According to DFT-r2SCAN, a SnSc3B(111) slab (Pm-3m, #221) (outermost layer a half-occupied layer of B, subsurface Sc3Sn) has a half the trace of the surface stress tensor (tensile positive) of 0.8 N/m.